DFT results

formula & space group & system & functional & remark & result \\
\hline
Ca2 In3 & Fdd2 & - & vdW-DF-cx & - & average DOS within approximately ±0.4 eV of the Fermi level 0.479 states/eV per atom \\
MgAl2Se2Te2 & C2 & - & DFT-LDA & - & mean atomic volume 27.6 Å3/atom \\
Cd2 O1 Rb2 Se2 & C2/m & neutral Va$_{O}$ center, relative to the pure elements, supercell of 28 atoms & MACE-MPA-0 (machine-learned potential) & - & E$_f$ 2.89 eV \\
Ag1 Co3 & Pmmn & - & HSE12 & - & average DOS within approximately ±0.4 eV of the Fermi level 0.273 states/eV per atom; spin polarization ratio near the Fermi energy -15.46 %; largest on-site spin moment 2.101 μB \\
B1 Ru6 Sc1 Ti1 & F$\bar{4}$3m & - & HSE06 hybrid DFT & - & calculated energy band gap 0.00 eV \\
Mg3 Pt2 Rh1 (10$\bar{1}$0) surface & P$\bar{3}$m1 & t$_{film}$ = 7.6 Å & optB88-vdW & - & work function φ 4.21 eV \\
Pt3 Sn1 (0001) surface & P6$_3$/mmc & t$_{film}$ = 4.6 Å & r2SCAN+D3(BJ)+SOC & - & surface formation energy 1.60 J m⁻² \\
full-Heusler FeCo$_2$Ga & - & Al$_{Ga}$ center, sublattice concentration 1/8 & r2SCAN meta-GGA & - & lattice parameter a 5.670 Å; average nearest-neighbor distance at the 8-coordinate dopant site 2.451 Å; relative change in mean atomic volume -0.073 % \\
WCo4Al & P-3m1 & (10-10) surface, 4.0 Å film & HISS & - & work function φ 4.49 eV \\
Al1 B1 Cu2 Se4 & I$\bar{4}$ & - & r2SCAN meta-GGA & - & lattice parameter a 5.426 Å; unit-cell edge length c 10.44 Å \\
Sc8 Y1 (110) surface & I4/mmm & t$_{film}$ = 13.8 Å & WC & - & work function φ 2.24 eV \\
SrAuAg & P-6m2 & (11-20) surface, 9.4 Å film & rMS-RPBEl & doubtful: it includes the strain energy of another functional's geometry & surface formation energy 0.69 J m⁻² \\
Ca2 Ni1 Rh3 & R$\bar{3}$m & Mn$_{Ni}$ center, sublattice concentration 1/4 & AM05 & - & average DOS within approximately ±0.4 eV of the Fermi level 0.943 states/eV per atom; spin polarization ratio near the Fermi energy 0.50 %; total magnetic moment per cell 2.986 μB; largest on-site spin moment 3.057 μB \\
As1 La2 Te1 (11$\bar{2}$0) surface & R$\bar{3}$m & t$_{film}$ = 11.0 Å & GGA-PBEsol & - & average DOS within approximately ±0.2 eV of the Fermi level 0.461 states/eV per atom \\
Al8 Hf1 Nb4 Zr1 & P4/mmm & - & DFT-LDA & doubtful: it includes the strain energy of another functional's geometry & formation energy per atom -0.38 eV/atom \\
Cu3 Nb2 O8 & P$\bar{1}$ & - & PBEsol+DMFT & not the ground state & max. long-lived d moment (PM state) 0.931 μB; maximum short-time (τ = 0) d-shell moment 0.980 μB \\